| formula | system | method | remark | result |
|---|---|---|---|---|
| H/Si(100)-(2×1) (1 ML, one H per dimer atom) | Cl atom (in Cl3In; bonded to In; one of 2 alike) of reacted InCl3 (inserted into a surface Si-Si bond), surface coverage 0.85 nm⁻² | PBEsol ΔSCF on r2SCAN+rVV10 geometries | its lab check passed, but had no case like this; other products may be lower | core-level Cl 2p3/2 binding energy (from the vacuum level of the adsorbate-free surface, calibrated to one measured line) 202.73 eV |
| clean surface of InGaZnO₄ in the amorphous phase | Cl atom (in Cl5Si2; bonded to Si; one of 4 alike) of reacted Si2Cl6 (split into Cl5Si2 (on O and Zn) and Cl (on Ga)), surface coverage 0.86 nm⁻² | r2SCAN ΔSCF on r2SCAN+rVV10 geometries | its lab check passed, but had no case like this; one small patch, and a learned potential made the glass; other products may be lower | core-level Cl 2p3/2 binding energy (from the vacuum level of the adsorbate-free surface, calibrated to one measured line) 205.68 eV |
| hydroxylated α-Al2O3(0001), with 15.3 bridging OH per nm² | Cl atom (in Cl3Hf; bonded to Hf; accepting an H bond from O; Cl-Hf 2.44 Å) of the adsorbed product of the step O-H* + HfCl4 → O-HfCl3* + HCl, coverage 0.73 per nm² | r2SCAN ΔSCF on r2SCAN+rVV10 geometries | its lab check passed, but had no case like this; the product may have lower forms | core-level Cl 2p3/2 binding energy (from the vacuum level of the adsorbate-free surface, calibrated to one measured line) 202.45 eV |
| uncovered (0001) face of ruthenium | Cl atom (bonded to 3 Ru of the surface) of reacted BCl3 (split into BCl2 (on Ru) and Cl (on Ru)), surface coverage 0.99 nm⁻² | r2SCAN ΔSCF on r2SCAN+rVV10 geometries | its lab check passed, but had no case like this; other products may be lower | core-level Cl 2p3/2 binding energy (from the Fermi level, calibrated to one measured line) 198.80 eV |
| hydroxylated (1̄11) face of monoclinic-phase HfO₂ bearing 2.3 terminal and 2.3 bridging OH groups per square nanometer | Cl atom (bonded to Hf; one of 2 alike) of intact adsorbed HfCl4, surface coverage 0.76 nm⁻² | r2SCAN ΔSCF on r2SCAN+rVV10 geometries | its lab check passed, but had no case like this; partly dissociated, with a bond stretched by over 18%; at best metastable, as a reacted form is lower; a bond of the surface opens | core-level Cl 2p3/2 binding energy (from the vacuum level of the adsorbate-free surface, calibrated to one measured line) 203.18 eV |
| α-cristobalite SiO2(101) with 4.9 single silanols per nm² | Cl atom (in Cl3H2HfO3Sn; bonded to Hf; accepting an H bond from O; one of 3 alike) of the adsorbed product of the step Sn-O-H* + HfCl4 → Sn-O-HfCl3* + HCl (earlier: SnCl4 binds at O-H and loses Cl as HCl, then H2O replaces the grafted group's Cl with OH, releasing HCl (three times)), coverage 0.61 per nm² | r2SCAN ΔSCF on r2SCAN+rVV10 geometries | its lab check passed, but had no case like this; the product may have lower forms | core-level Cl 2p3/2 binding energy (from the vacuum level of the adsorbate-free surface, calibrated to one measured line) 204.84 eV |